First-principles data

ordered Hf₀.₅Zr₀.₅As₂ in Pmn2₁, orthorhombic, -3% biaxial strain in the (100) plane by DFT (LDA) → longest distance from Zr to its first shell of neighbours 2.846 Å, strain normal to the (100) plane 2.623 %
ordered Hf₀.₇₅Zr₀.₂₅O₂ in Pmm2, orthorhombic, -0.5% uniaxial strain along [001] by DFT (LDA) → longest distance from Zr to its first shell of neighbours 2.323 Å, mean transverse strain 0.060 %
ordered Ba₀.₅Sr₀.₅ZrO₃ in Amm2, orthorhombic, -1% biaxial strain in the (001) plane by DFT-PBEsol → longest distance from Zr to its first shell of neighbours 2.110 Å, strain normal to the (001) plane 0.788 %
Zr₄AgCu in C2/m, monoclinic, +1.5% uniaxial strain along [010] by DFT-r2SCAN → longest distance from Zr to its first shell of neighbours 3.602 Å, mean transverse strain -0.506 %